First-principles data

| Compound | Symmetry | System | Method | Remark | Result |
|---|---|---|---|---|---|
| undercoordinated Si atom (two bonds to O, one to Si, one dangling) near the boundary between SiO$_{2}$ and the (110) surface of Si$_{0.75}$Ge$_{0.25}$ strained to a Si substrate | - | 1.4 Å into the amorphous SiO2 from interface 1, total charge 0, reaction: Si-H + NH3 → Si-NH2 + H2 | HISS | one path at one site in one model; an end point may not be fully relaxed; not checked against measurements | final-state energy E$_{FS}$ measured from the neutral passivated site and gas-phase NH$_{3}$ at infinite separation 0.38 eV |
| monoclinic hafnium oxide | P2$_{1}$/c, no. 14 | $\mathrm{N_{i}}$-$\mathrm{Ta_{Hf}}$, lowest-energy configuration for each charge state | DD-r2SCAN | the pair may not be bound; the supercell may bias an open shell's anisotropy; not checked against measurements | strain derivative of the defect formation energy, dE_f/dε, for biaxial tension in the (001) plane, q = +3, E$_{F}$ at the VBM -23 meV/%; ∂E$_{form}$/∂ε for [100] uniaxial loading with free lateral relaxation, tensile strain positive, charge +3, Fermi energy at the VBM 82 meV/% |